DFT results

HfTiInN in P-3m1, (10-10) surface, 8.2 Å film by r²SCAN+SOC -> work function 3.87 eV
Ti5AlPb2 in I4/mcm, (101) surface, 6.9 Å film by WC -> work function 3.44 eV